[r²SCAN] Fe3AlH (Pm-3m): electronic density of states near the Fermi level (within about 0.2 eV) = 0.502 states/eV per atom, degree of spin polarisation around E_F = -27.76 %, largest local spin magnetic moment μ_spin = 2.414 Bohr magnetons
[GGA-PBE] CoPt3GeSi3 (Pm), -0.75% uniaxial strain along [100]: electronic density of states near the Fermi level (within about 0.2 eV) = 0.306 states/eV per atom, E_strained − E_unstrained = 0.464 meV per atom, tension-positive uniaxial stress = -1.401 GPa